When ZB GaAs (biaxially strained by -2% in the (001) plane) is calculated with PBE (remark: doubtful: the gap is so narrow that the bands may be inverted), the hole mass (harmonic mean over directions) is 0.041 m_e. Experiment gives unstrained GaAs (F-43m) a hole mass of 0.45 m_e (valence band mass).
We ran RPBE on SnSiGe2O8 in C2/m, No. 12 (C2/m ordering, 33% unlike pairs) and found that its hole mass (harmonic mean over directions) is 1.422 m_e.
We ran r2SCAN on Mg4CBr4 in I4/mmm, No. 139 (pressurized to 3 GPa) (remark: doubtful) and found that its hole mass (harmonic mean over directions) is 0.544 m_e.
We ran PBEsol on Mg2CdZnO4 in Pm, No. 6 (+2.25% shear, axes [001] and [010]) (remark: doubtful) and found that its hole mass (harmonic mean over directions) is 0.732 m_e.
We ran PBE on MgGeN2 in P21/c (+2% biaxial strain in the (010) plane, other dimensions held) and found that its hole mass (harmonic mean over directions) is 0.851 m_e, its energy relative to the unstrained cell is 8.603 meV/atom and its mean in-plane stress, positive in tension is 5.122 GPa.
We ran PBE+D3(BJ) on Bi2Te3 in R-3m, No. 166 (biaxially strained by -1% in the (0001) plane) and found that its hole mass (harmonic mean over directions) is 0.065 m_e, its energy relative to the unstrained cell is 1.357 meV/atom and its mean in-plane stress, positive in tension is -0.649 GPa. Experiment gives unstrained Bi2Te3 (R-3m) a hole mass of 0.21 m_e (300 K).
We ran LDA on Ga2AlB3P6 in Amm2 (remark: doubtful) and found that its hole mass (harmonic mean over directions) is 0.801 m_e.
We ran WC on a two-dimensional crystal of Hf2SnS6 and found that its hole mass (harmonic mean over directions) is 0.401 m_e.